First-principles data

Task: estimate the rev-vdW-DF2 result for CHCHCC* → CHCC* + CH* on Si/Ti-terminated Ti₅Si₃(0001) (remark: the program warned about an electronic state; a much lower path may exist).
Answer: breaking C–C bond length in the transition state 1.92 Å, ν‡ (magnitude of the imaginary frequency, fixed slab) 336 cm-1, total net Bader charge of the adsorbed species in the TS geometry -3.54 e and ΔZPE‡ (forward) -0.10 eV

Q: What does HSE06 on r2SCAN geometries give for a Ga atom (bonded to 5 O; 3.51 Å from the defect) at an O vacancy (charge +2; the missing O was bonded to 3 Ga; nearest metals Ga at 2.0 Å, Ga at 2.5 Å, Ga at 3.1 Å, Ga at 3.5 Å and Ga at 3.5 Å) in gallium zinc oxide (amorphous, 2 Ga per 1 Zn) (remark: such values missed their lab check; a learned potential made the glass)?
A: The ⁷¹Ga quadrupolar coupling constant C_Q is 22.0 MHz.

Q: What does TASK give for an O vacancy near the interface of amorphous SiO2 on amorphous InGaZnO4 (model 2) (1.7 Å into the amorphous SiO2 from interface 1) (remark: one site in one model; one charge is only metastable; includes a wider rearrangement of the stack; the same calculation in HSE06 missed its lab check)?
A: The ε(0/-1) − E_VBM, a-InGaZnO₄ is 3.51 eV.

Task: estimate the ωB97X-D3(BJ) result for the product complex of the gas-phase protolysis Ni(CH2CHCH2)Cp + (CH3)3CNH2 → Ni((CH3)3CNH)Cp + CH3CHCH2 (spin multiplicity 1).
Answer: Ni–C distance (bond broken in the reaction) 2.04 Å, Mayer bond order (MBO) of the Ni–C bond cleaved during the reaction 1.18, H–N distance (bond broken in the reaction) 4.34 Å, Mayer bond order (MBO) of the H–N bond cleaved during the reaction 0.00, Ni–N separation for the bond created by the reaction 1.88 Å and Mayer bond index of the Ni-N bond that the reaction creates 0.86

Task: estimate the r2SCAN+rVV10 result for a top Zr atom (originally bonded to 6 F) carrying 3 I (the surface has 3 F fewer) on amorphous ZrF₄ (1.39 nm² slab cell) (remark: one site of one small amorphous model).
Answer: Zr Bader charge 2.53 e, total Bader charge on the ligands -1.40 e, outward shift of the Zr atom 0.05 Å, shortest Zr–surface bond length 2.00 Å and remaining back-bond count of the Zr atom to the surface 4

Task: estimate the DFT (r2SCAN) result for a Zn atom (with a share of the trapped electrons; neighbours O at 2.01, 2.01 and 2.04 Å; nearest metal Zn at 2.60 Å; 1.99 Å from the defect) at an O vacancy (charge 0; the missing O was bonded to 1 In and 3 Zn; nearest metals Zn at 1.7 Å, Zn at 1.9 Å, Zn at 2.0 Å, In at 2.6 Å and Zn at 3.1 Å) in indium zinc oxide (amorphous, 1 In per 5 Zn) (remark: such values missed their lab check; a learned potential made the glass; it may ionize in a larger cell).
Answer: C_Q (e²qQ/h) of ⁶⁷Zn 11.8 MHz and asymmetry parameter of the nuclear quadrupole interaction 0.38

Task: estimate the HSE06 ΔSCF on r2SCAN+rVV10 geometries result for a C atom (in a molecule with no bond to the surface; bonded to 2 H, O and C) of intact adsorbed SiMe3(OEt) on hydroxylated α-Al₂O₃(0001) surface with 15.3 bridging OH groups per nm² (surface concentration Γ = 0.73 nm⁻²) (remark: its lab check passed, but had no case like this).
Answer: binding energy Eb of the carbon 1s level with respect to the vacuum level of the surface without adsorbates (calibrated to one measured line) 291.29 eV

Task: estimate the HSE06 on r2SCAN+rVV10 geometries result for Sr-Ge co-doped h-BN-like AlN (8.33% Sr, 8.33% Ge of cation sites), constrained to be planar (zero stress, one Al₄₀Sr₄Ge₄N₄₈ special quasirandom structure (SQS)) (remark: this method missed its lab check).
Answer: computed band gap (counting any defect levels) 3.23 eV

Task: estimate the r2SCAN ΔSCF on r2SCAN+rVV10 geometries result for a C atom (in a molecule with no bond to the surface; bonded to 3 H and C; one of 3 alike) of intact adsorbed (3-aminopropyl)triethoxysilane on Si₃N₄(0001) (β phase, NH₂: 6.0 nm⁻², NH: 6.0 nm⁻²) (surface concentration Γ = 0.67 nm⁻²) (remark: not checked against measurements).
Answer: core-level C 1s binding-energy shift (relative to C bonded to 3 H and C in gaseous APTES) -0.83 eV, initial-state part of the C 1s shift (relative to C bonded to 3 H and C in gaseous APTES) 0.05 eV and final-state (screening) part of the C 1s shift (relative to C bonded to 3 H and C in gaseous APTES) -0.88 eV

Q: What does PBEsol ΔSCF on r2SCAN+rVV10 geometries give for a surface Hf atom (bonded to 6 O, and to O of the adsorbate; 1.4 Å below the adsorbate-free surface's top heavy atom; one of 2 alike) beside the adsorbed product of the step CCTBA → CO* + C11H10Co2O5* (CCTBA dissociates at its Co-C bond) on bare m-HfO₂(1̄11) surface (surface concentration Γ = 0.76 nm⁻²) (remark: its lab check passed, but had no case like this; the product may have lower forms; less sure for a transition metal in a compound)?
A: The Hf 4f7/2 binding energy shift relative to the substrate peak is 0.13 eV.

Task: estimate the r2SCAN ΔSCF on r2SCAN+rVV10 geometries result for a surface Zr atom (bonded to 6 O, and to Cl of the adsorbate; 1.1 Å below the adsorbate-free surface's top heavy atom) beside reacted SiMe3Cl (split into C3H9Si (on O) and Cl (on Zr)) on OH-terminated m-ZrO₂(001) (7.5 bridging OH nm⁻²) (surface concentration Γ = 0.93 nm⁻²) (remark: its lab check passed, but had no case like this; its calibration, in a metal, may not carry over; other products may be lower; less sure for a transition metal in a compound).
Answer: binding energy Eb of the zirconium 3d5/2 level with respect to the vacuum level of the surface without adsorbates (calibrated to one measured line) 186.51 eV

Q: What does r2SCAN+rVV10 give for the reaction Sr-O + HCl → Sr-Cl + H-O of one molecule with one Sr-O bond in amorphous SrTiO3 (at one 2.5 Å bond picked as typical, with the attacked Sr bonded to 8 O, and the leaving O to 1 Ti and 3 Sr at angles of 94°, 106° and 114° to the bond) (remark: a learned potential made the glass; other bonds change too; the molecule falls apart with no barrier; the attacked bond doesn't fully break)?
A: The reaction-energy zero-point correction ΔZPE (free gas and pristine glass as reference) is 0.16 eV.

Task: estimate the LAK on r2SCAN geometries result for an O atom (bonded to 2 In and 2 Ga; 3.14 Å from the defect) at an O vacancy (charge +2; the missing O was bonded to 1 In, 1 Ga and 1 Zn; nearest metals In at 2.1 Å, Ga at 2.1 Å, Zn at 2.4 Å, In at 3.2 Å and Ga at 3.3 Å) in amorphous mixed oxide of indium, gallium and zinc in the atomic proportions 3:1:1 (remark: such values missed their lab check; a learned potential made the glass).
Answer: C_Q (e²qQ/h) of ¹⁷O -1.96 MHz

Task: estimate the HSE06+D3(BJ) result for a near-interface Mo vacancy in the amorphous HfO₂/monolayer MoS₂ stack (distance 3.0 Å from interface 1 into the MoS₂ monolayer, site bonded to 6 S atoms) (remark: one site in one model; the carrier is trapped on other atoms nearby).
Answer: net spin moment, q = 0 2 Bohr magnetons, minimum sulfur–sulfur separation across the vacancy in the 0 charge state 2.85 Å and highest Hirshfeld atomic spin density, on Mo, q = 0 0.36 Bohr magnetons

Task: estimate the DFT (PBEsol) result for the band of the antisymmetric Si-O stretch of O bonded to C and Si (mixed with the O-C stretch of CH3 bonded to O; one mode per cell) at the reacting site after the step O-H* + Si(nPr)(OMe)3 → O-Si(OMe)3* + C3H8 on amorphous SiO2 with 4.1 OH per nm² (1.5 nm² cell) (remark: not checked against measurements; one small patch, and a learned potential made the glass; the product may have lower forms).
Answer: IIR per cell (E ⊥ surface) 66 km/mol

Q: What does r2SCAN on r2SCAN+rVV10 geometries give for the reaction W-O + H2O → W-OH + H-O of one molecule with one W-O bond in amorphous WO3 (at one 2.06 Å bond picked for a low transition state, with the attacked W bonded to 6 O, and the leaving O to 2 W at an angle of 105° to the bond) (remark: the same calculation in r2SCAN+rVV10 missed its lab check on reaction energies; a learned potential made the glass; other bonds change too; its cells are open ones, with large voids; the search is unsure in glasses with a metal; the molecule falls apart with no barrier; includes a lasting rearrangement of the glass)?
A: The ΔE_rxn (vs. free molecule + empty glass, negative = favourable) is -0.61 eV.

Q: What does RPBE-D3//r2SCAN+rVV10 give for SiHCl3 adsorbed on hydroxylated β-Ga2O3(010), with 5.8 terminal OH and 5.8 bridging OH per nm² (coverage 0.73 per nm², reacted: split into SiHCl2 (on O) and Cl (on Ga), 1 Si-Cl bond opened) (remark: not checked against measurements; other products may be lower)?
A: The energy change on reactive adsorption of the gas-phase molecule (negative if exothermic) is -1.27 eV.

Q: What does HISS give for O-site N near the a-HfO₂/a-InGa₃Zn₂O₈ interface (z = 2.3 Å into amorphous InGa₃Zn₂O₈, with z = 0 at interface 1) (remark: one site in one model; includes a wider rearrangement of the stack; its depth differs with its charge; the same calculation in HSE06 missed its lab check)?
A: The ε(+5/+4) − E_VBM, a-InGa₃Zn₂O₈ is 1.36 eV and the ε(+4/0) − E_VBM, a-InGa₃Zn₂O₈ is 2.81 eV.

Task: estimate the r2SCAN+rVV10 result for polar Pca2₁ Hf₀.₅Zr₀.₅O₂ containing Lu on 6.25% of cation sites together with compensating O-site vacancies on 1.56% of O sites ((111) epitaxial film, biaxial strain of +2%, alloy modelled by one Hf₁₅Zr₁₅Lu₂O₆₃ SQS, spatially uniform switching where the spacer layers turn polar and the polar layers turn into spacers) (remark: this method missed its lab check; real films switch at far lower fields).
Answer: intrinsic coercive field from the maximum slope of the switching path, forward 7.9 MV/cm and homogeneous-switching coercive field from the path's steepest slope, backward 7.5 MV/cm

Q: What does G0W0@ωB97X-D3(BJ)//ωB97X-D3(BJ) give for gaseous Ge(OH)(hfac) (name: (hexafluoroacetylacetonato)(hydroxo)germanium)?
A: The vertical ionization energy from occupied level 7 (counted from the HOMO, degenerate levels as one) is 14.6 eV, the vertical ionization energy from occupied level 8 (counted from the HOMO, degenerate levels as one) is 15.3 eV, the vertical ionization energy from occupied level 9 (counted from the HOMO, degenerate levels as one) is 15.6 eV, the vertical ionization energy from occupied level 10 (counted from the HOMO, degenerate levels as one) is 16.2 eV, the vertical ionization energy from occupied level 11 (counted from the HOMO, degenerate levels as one) is 16.2 eV and the vertical ionization energy from occupied level 12 (counted from the HOMO, degenerate levels as one) is 17.0 eV.

Q: What does r2SCAN molecular dynamics give for a struck N lattice atom in cubic BN [No. 216] (E_recoil = 29.7 eV, single run, T = 0 K, N = 184 atoms, CN = 4 (B), PKA direction [1 0.08 0.09], 55° off the PKA→B bond vector, impact parameter b = 0.5 Å to N 3.6 Å ahead)?
A: The primary knock-on atom (PKA) kinetic energy Ek at a simulation time of 2.78 fs is 24.70 eV, the primary knock-on atom (PKA) kinetic energy Ek at a simulation time of 3.92 fs is 21.20 eV, the primary knock-on atom (PKA) kinetic energy Ek at a simulation time of 5.13 fs is 17.64 eV, the primary knock-on atom (PKA) kinetic energy Ek at a simulation time of 7.83 fs is 11.44 eV, the primary knock-on atom (PKA) kinetic energy Ek at a simulation time of 12.08 fs is 5.85 eV and the primary knock-on atom (PKA) kinetic energy Ek at a simulation time of 17.92 fs is 1.74 eV.

Task: estimate the harmonic transition-state theory on rev-vdW-DF2 result for the reaction SiH4* → SiH3* + H* on Si-terminated CoSi2(111) precovered with 2.7 Me-amd per nm² (1.49 nm² cell, Me-amd: N,N'-dimethylacetamidinate) (remark: this method missed its lab check on clean surfaces' barriers; the layer rearranges into a lower form than its reference; the layer has a lower arrangement that the search missed; counts from the reactant's rearranged layer).
Answer: log10 k_fwd (s⁻¹) at 200 °C 3.9, log10 k_fwd (s⁻¹) at 300 °C 5.2, log10 k_fwd (s⁻¹) at 400 °C 6.1 and log10 of the reverse rate constant in s⁻¹ at 300 °C, per site at unit coverages -2.1

Task: estimate the CCSD(T)//ωB97X-D3(BJ) result for the gas-phase DI channel e⁻ + NbCl₅(AsH₃) → 2e⁻ + NbCl₄(AsH₃)⁺ + Cl (remark: not checked against measurements).
Answer: thermochemical threshold Eth(0 K) 10.34 eV

Q: What does DFT (PBEsol) give for Cl on Se's site next to P on Se's site in 2H-WSe2 [P63/mmc] (2H polytype, at the measured lattice, charge 0, C3v symmetry, local vibrational mode: the highest of 2)?
A: The wave number within the harmonic approximation is 377 cm-1.